First-principles data

HSE06 predicts that FrTl2NbSeS3 (Cm) (remark: doubtful: it includes the strain energy of another functional's geometry) has an excess enthalpy over a mechanical mixture of I-42m FrTl2NbS4 and I-42m FrTl2NbSe4 of -10.49 meV/atom.